Computed values

FMo2O7Sc (space group #13) by DFT-r2SCAN => rms displacement along one axis at 0 K (Sc) 0.041 Å, rms displacement along one axis at 0 K (Mo) 0.032 Å, rms displacement along one axis at 0 K (O) 0.059 Å, rms displacement along one axis at 0 K (F) 0.068 Å
Ba2Br2FH (space group #115) by r²SCAN+rVV10 => rms displacement along one axis at 0 K (Ba) 0.039 Å, rms displacement along one axis at 0 K (H) 0.145 Å, rms displacement along one axis at 0 K (Br) 0.050 Å, rms displacement along one axis at 0 K (F) 0.066 Å
AuBiNa2 (space group #63) by r²SCAN+rVV10 => rms displacement along one axis at 0 K (Na) 0.081 Å, rms displacement along one axis at 0 K (Au) 0.044 Å, rms displacement along one axis at 0 K (Bi) 0.038 Å
Ba2Bi2O13Si4 (space group #15) by DFT-r2SCAN => rms displacement along one axis at 0 K (Ba) 0.038 Å, rms displacement along one axis at 0 K (Bi) 0.032 Å, rms displacement along one axis at 0 K (Si) 0.042 Å, rms displacement along one axis at 0 K (O) 0.061 Å